| formula | system | theory | remark | result |
|---|---|---|---|---|
| aqueous oxidation of the Si-H bond of Si(SiH3)3-H (a cluster model of silicon) by H2O2 with F⁻ | 3 additional explicit water molecules, 1 M preassociated etchant, stepwise oxidation | ωB97M-V/SMD//B3LYP-D4 | this method missed its lab check | electronic energy of the reactant complex relative to the separated reactants -31.5 kJ/mol; electronic energy of the first transition state relative to the separated reactants (Si-F forms) 21.5 kJ/mol; electronic energy of the intermediate relative to the separated reactants (adduct) 1.2 kJ/mol; electronic energy of the second transition state relative to the separated reactants (H-O forms, Si-H breaks, O-O breaks and H transfer) 87.1 kJ/mol; electronic energy of the product complex relative to the separated reactants -436.4 kJ/mol |
| PH* dissociation to H* and P* on the Si-terminated Mo₃Si(110) surface | - | RPBE//rev-vdW-DF2 | - | activation barrier from the adsorbed reactant 0.21 eV |
| pristine NiAl(110) | surface Al atom (bonded to 6 Ni and 2 Al, and to N of the adsorbate; 0.3 Å above the adsorbate-free surface's top heavy atom) beside intact adsorbed NMe3, θ = 1.08 nm⁻² | RPBE ΔSCF on r²SCAN+rVV10 geometries | its lab check passed, but had no case like this | core-level Al 2p3/2 binding-energy shift (relative to the substrate's own line) 0.30 eV |
| Cu substituting for Si at the Σ5 (001) twist grain boundary in diamond-cubic Si | charge state 0, one solute atom per 1.48 nm² | DFT (r2SCAN) | not checked against measurements | segregation energy from a substitutional site in bulk Si (negative if bound) (most stable site) -1.10 eV |
| hydrogenated amorphous carbon (a-C:H) with 36% H (modelled as C96H54) | one triplet O2 molecule, at one cell's lowest site, centred 2.58 Å from the nearest atom of the undisturbed glass, closest contact O to H 2.51 Å | PBE0-D3(BJ) on r²SCAN+rVV10 geometries | not checked against measurements; the glass is a bond-switching model; the search can miss sites where the gas takes an electron or reacts | solution energy (from the free gas, negative if bound) -0.18 eV |
| wurtzite aluminum nitride | Ru-on-Al substitution, charge +1, defect conc. 1E20 cm-3, w/o free-carrier scattering | PBEsol (partly with r²SCAN force constants) + T-matrix and Boltzmann transport | the same calculation in r2SCAN missed its lab check on dopants that give free carriers; the defect's scattering is probably a little low; from a small supercell, whose images affect the defect strongly | mean phonon-defect scattering rate (2 THz) 6.5 ns⁻¹; mean phonon-defect scattering rate (3 THz) 110 ns⁻¹; mean phonon-defect scattering rate (4 THz) 200 ns⁻¹; mean phonon-defect scattering rate (6 THz) 87 ns⁻¹; mean phonon-defect scattering rate (8 THz) 96 ns⁻¹; mean phonon-defect scattering rate (12 THz) 94 ns⁻¹ |
| S substituting for Ni at the metastable form of the coincidence interface of NiAl(110) with N-terminated wurtzite AlN(000-1) | solute replacing Ni, d = 1.5 Å from the interface plane, solute density 1/0.93 nm⁻², coincidence cell 8:11, twist 12.4°, ε(AlN) = 3.7%, -2.7% | DFT (r2SCAN) | not checked against measurements; an idealized interface, with no sites tried inside the AlN; the clean interface may be only metastable; the solute has traded sites with a host atom; the solute relaxes over 1 Å off that site | segregation energy from a substitutional site in bulk NiAl (negative if bound) -3.23 eV |
| isolated neutral P–Ta atom pair | lowest-lying state found, rV(r)/(Z_1Z_2) in atomic units | scalar-relativistic r²SCAN | not checked against measurements; lacks spin-orbit coupling, which matters here | screening function (1.5 Å apart) 0.000972; screening function (1.6 Å apart) 0.000439; screening function (1.8 Å apart) -0.000230; screening function (2 Å apart) -0.000533 |
| Ti(C₂H₅)Br₃* + H* -> TiBr₃* + C₂H₆* step on the Al-terminated Al₃Ti(110) slab | - | optB88-vdW//rev-vdW-DF2 | this method puts whole depositions too far uphill; the program warned about an electronic state | reaction energy (each species adsorbed separately) -0.32 eV |
| near-interface Si dangling bond with one O and two Si back-bonds at SiO₂-covered Si₀.₇₅Ge₀.₂₅(001) strained to Si | 0.7 Å into the Si0.75Ge0.25 from interface 2, total charge 0, reaction: Si• + H2 → Si-H + H | r²SCAN + harmonic transition-state theory | one path at one site in one model; the released atom ends up bonded, not free; only H's modes are counted; no tunnelling; the same calculation in HSE06 missed its lab check | kinetic isotope effect on the forward rate, hydrogen over deuterium (at 125 °C) 4.7; kinetic isotope effect on the forward rate, hydrogen over deuterium (at 400 °C) 2.9; kinetic isotope effect on the reverse rate, hydrogen over deuterium (at 125 °C) 3.6; kinetic isotope effect on the reverse rate, hydrogen over deuterium (at 400 °C) 2.2 |
| free-standing rock-salt (Fm-3m) MgO(100) slab with 7 cation layers | 3×3 cell, bare, doped with 1 Ca for Mg per 79 Å² cell, dopants in the second cation layer | r²SCAN on r²SCAN+rVV10 geometries | not checked against measurements | solution energy (taking up rock-salt CaO and giving off rock-salt MgO) 1.106 eV per Ca; change on doping in the vacuum-level step (face near the dopants minus far face) 0.03 eV |
| isolated neutral B–Lu atom pair | lowest-lying state found, measured from the free-atom dissociation limit | scalar-relativistic ωB97M-V | not checked against measurements | interaction energy (0.45 Å apart) 762.4 eV; interaction energy (0.5 Å apart) 553.8 eV; interaction energy (0.6 Å apart) 310.6 eV; interaction energy (0.7 Å apart) 183.0 eV; interaction energy (0.8 Å apart) 109.1 eV; interaction energy (0.9 Å apart) 65.05 eV |
| gas-phase reaction NbEt5 + NH3 → NbEt4(NH2) + C2H6 | - | transition-state theory on CCSD(T)//PBE0-D3(BJ) | not checked against measurements; the barrier from the reactants' complex may be much higher | log10 of the rate per molecule in s⁻¹ under 100 Pa of the co-reactant (200 °C) -4.0; log10 of the rate per molecule in s⁻¹ under 100 Pa of the co-reactant (300 °C) -2.9; log10 of the rate per molecule in s⁻¹ under 100 Pa of the co-reactant (400 °C) -2.1 |
| α-AlF₃(011̄2) plus one AlF₃ unit | reaction Al* + 3 F* + 3 C2H6(g) → Al(C2H5)3(g) + 3 HF(g) at the added Al atom (originally bonded to 5 F), 1.92 nm² supercell | HSE06-D3(BJ)//r²SCAN+rVV10 | r2SCAN+rVV10 missed its lab check on which materials etch | overall reaction energy per atom removed 9.06 eV |
| bare Ru(0001) slab | C atom (bonded to H and 2 C, and to Ru of the surface; one of 2 alike) of intact adsorbed Mo(C6H6)2, θ = 0.99 nm⁻² | RPBE ΔSCF on r²SCAN+rVV10 geometries | not checked against measurements; partly dissociated, with a bond stretched by over 18%; at best metastable, as a reacted form is lower | core-level C 1s binding-energy shift (relative to C bonded to H, 2 C and Mo in gaseous Mo(C6H6)2, after adding the adsorbate-free surface's work function) -0.61 eV |
| amorphous In-Ga-Zn oxide (In:Ga:Zn = 4:2:3) | In atom (with a share of the trapped electrons; neighbours O at 2.06, 2.11, 2.22 and 2.36 Å; nearest metal In at 2.72 Å; 3.79 Å from the defect) at interstitial H (charge -1; as a hydroxyl; nearest metals Zn at 2.4 Å, Ga at 2.5 Å, Zn at 3.0 Å, In at 3.2 Å and Ga at 3.3 Å) | DFT (r2SCAN) | a learned potential made the glass; it may ionize in a larger cell; metals trap two of the electrons, and in HSE06 such forms are almost never as stable as charge +1; includes a lasting rearrangement of the glass | gain of s electrons in the atom's sphere (relative to the same atom without the defect) 0.10 |